Computed values

(101) Na$_4$Hf$_3$Ti$_9$N$_{16}$ surface [Pm] by r2SCAN -> surface energy per unit area 1.16 J m-2
(01$\bar{1}$8) TiMnCoNiSb$_2$ surface [R3m] by r2SCAN -> surface energy per unit area 1.52 J m-2
(001) MgPt$_3$In$_5$Te surface [Fmm2] by PBEsol -> surface energy per unit area 0.85 J m-2
(01$\bar{1}$2) Mn$_2$Cr$_5$SbO$_{12}$ surface [P$\bar{3}$m1] by r2SCAN (remark: may be polar) -> surface energy per unit area 1.51 J m-2
B3C17 [R-3], (21-31) surface by r2SCAN -> surface energy per unit area 2.47 J m-2
(102) Ti$_5$Re$_3$OsPd surface [P4/mmm] by r2SCAN -> surface energy per unit area 2.89 J m-2
(111) La$_3$Si$_6$N$_{11}$ surface [P4bm] by r2SCAN -> surface energy per unit area 1.74 J m-2
(110) pyrochlore La$_2$Hf$_2$O$_7$ surface by r2SCAN -> surface energy per unit area 1.23 J m-2
(021) BiP$_9$ surface [P2$_1$/m] by r2SCAN -> surface energy per unit area 0.07 J m-2
(112) Cs$_2$Ba$_4$CuZn$_4$Ge$_5$Si$_{24}$ surface [I$\bar{4}$] by r2SCAN -> surface energy per unit area 0.89 J m-2
Ba3Hf5O13 [Pmma], (100) surface by r2SCAN -> surface energy per unit area 1.17 J m-2
Sc2Fe3Co [P4332], (100) surface by r2SCAN -> surface energy per unit area 2.28 J m-2
PbCu16Hg8Si7Te32 [P-42m], (100) surface by r2SCAN -> surface energy per unit area 0.41 J m-2
(11$\bar{2}$0) CsCuTe surface [R$\bar{3}$] by r2SCAN (remark: perhaps lowered by a distortion) -> surface energy per unit area 0.21 J m-2
(0001) Hf$_2$Ta$_8$CuC$_9$N$_2$ surface [R$\bar{3}$m] by r2SCAN -> surface energy per unit area 1.29 J m-2
Ba2HfTe4 [Pbam], (011) surface by r2SCAN+rVV10 -> surface energy per unit area 0.43 J m-2
(110) Ba$_2$AlNbO$_6$ surface [Fm$\bar{3}$m] by r2SCAN (remark: may be polar) -> surface energy per unit area 3.28 J m-2
W4Pt2C3 [P63/mmc], (0001) surface by r2SCAN -> surface energy per unit area 1.54 J m-2
(100) rock-salt YP surface [Fm$\bar{3}$m] by r2SCAN -> surface energy per unit area 0.81 J m-2
(101) Cs$_{15}$AgPd$_8$I$_{16}$Cl$_{32}$ surface [Cm] by r2SCAN -> surface energy per unit area 0.12 J m-2
(001) Zr$_4$Ni$_2$In$_5$ surface [P2/m], without spin polarization by r2SCAN -> surface energy per unit area 1.26 J m-2
(3$\bar{1}$$\bar{2}$4) Pb$_3$Ir$_2$Te$_3$ surface [R$\bar{3}$] by r2SCAN+rVV10 -> surface energy per unit area 0.97 J m-2
ZrW2O6 [P21/c], (100) surface by r2SCAN -> surface energy per unit area 1.55 J m-2
(010) LaNi$_4$Rh surface [Cmmm] by r2SCAN -> surface energy per unit area 1.73 J m-2